Calculated properties

## a-InGaZnO₄, reaction In-O + H2 → In-H + H-O of one molecule with one In-O bond, for one 2.2 Å bond chosen for a low-energy transition state, attacked In bonded to 5 O, leaving O bonded to 2 Zn and 2 In at 103°, 104° and 105° to that bond
r2SCAN+rVV10 results
remark: not checked against measurements; a learned potential made the glass; other bonds change too; the search is unsure in glasses with a metal; includes a lasting rearrangement of the glass
initial-state energy (molecule next to the bond) referenced to the free gas and the bare glass: 0.93 eV

## reaction Sc(OAc)₃(g) → Sc(OAc)₂(g) + OAc(g)
ωB97M-V//ωB97X-D3(BJ) results
remark: not checked against measurements
bond dissociation energy at 0 K: 5.79 eV

## hydroxyl-terminated bixbyite Y₂O₃(111) (3.1 bridging OH nm⁻²) with an additional 1.0 HCl nm⁻² adsorbed, 1.94 nm² supercell
r2SCAN+rVV10 results
remark: a rebuilt layer, which a real surface needn't reach
Q_Bader (mean, before modification) of surface Y that ends up bonded to 1 added Cl: 2.21 e
⟨q_Bader⟩ after modification, surface Y coordinated by 1 added Cl: 2.22 e
average initial length of the Y–O back bonds left unbroken by the modification, for surface Y atoms that bond to 1 added Cl: 2.322 Å
dbb(Y–O), mean over intact back bonds, after modification, surface Y bonded to 1 added Cl: 2.325 Å

## shorted ferroelectric capacitor with P4mm KNbO₃(001) meeting the terminal Co plane of CoAl(001) at both interfaces, 16 cation planes thick, ending in NbO2 below and KO above, CsCl-type CoAl strained to fit the film, abrupt single-domain model, polarized toward the top interface, reached by spontaneous reversal from the opposite polarity
HSE06 band edges on the r2SCAN+rVV10 line-up results
remark: this method missed its lab check; sensitive to the k-mesh; carriers spilled into the film in r2SCAN+rVV10, so barriers and fields reflect a pinned band edge, not the interface
conduction-band offset from the electrode Fermi level (P away from the interface): 0.62 eV
Φn (P pointing toward the interface): 0.07 eV
Schottky barrier for holes ΦBp (P away from the contact): 2.28 eV
φBp at the interface where P points from the film into the electrode: 2.84 eV

## clean Cu(111) surface after addition of 1.5 H/nm², recoil ejection of Cu from the surface, kick along the outward normal to Cu, 9 Cu-Cu and 1 Cu-H bonds to the surface, 0.96 Å below the highest atom, 0.66 nm² cell at 0 K, one trajectory at 4.851 eV recoil
r2SCAN molecular dynamics results
change in potential energy ΔU at t = 145.99 fs: 4.21 eV
change in potential energy ΔU at t = 192.19 fs: 4.34 eV

## Al1 N1, nitrogen vacancy neighboring a sulfur-for-nitrogen substitution, charge -1, spin 1/2, about C1 symmetry, nucleus: N with 4 Al at 1.86 to 1.97 Å, 1.97 Å from the atom with the most spin
PBEsol on HSE06 geometries results
¹⁴N isotropic hyperfine coupling constant: 27.1 MHz
¹⁴N anisotropic hyperfine constant b (A∥ = a + 2b): 2.30 MHz
¹⁴N NQCC: -0.28 MHz
Voronoi atomic spin population ρ: 0.059 electrons

## rock-salt CaO with 8 Be for Ca in 16 formula units, one quasi-random cell, stress-free, space group P1, pseudocubic axes a ≤ b ≤ c
r2SCAN+rVV10 results
remark: not checked against measurements; the rock-salt cell is probably only metastable; the rock-salt cell is partly reconstructed; includes local shifts around the defects
polar displacement parallel to a averaged over calcium sites: 0.150 Å
mean polar displacement Δ_Ca along b: 0.082 Å
polar displacement parallel to c averaged over calcium sites: 0.189 Å
polarization P from ionic displacements and formal charges: 46.2 μC cm⁻²

## ZnO, layered hexagonal, buckling suppressed by constraint, La dopant on 8.33% and compensating V_cation on 4.17% of cation sites, fully relaxed Zn₄₂La₄O₄₈ supercell, one special quasi-random structure
DFT (PBEsol) results
remark: not checked against measurements
energy difference from the wurtzite phase, E − E_wurtzite: 120.2 meV per formula unit